We ran r2SCAN on double perovskite Sr2AlSbO6 and found that its bulk modulus under hydrostatic pressure is 177 GPa and its highest vibration at Γ, without the longitudinal shift is 822 cm⁻¹.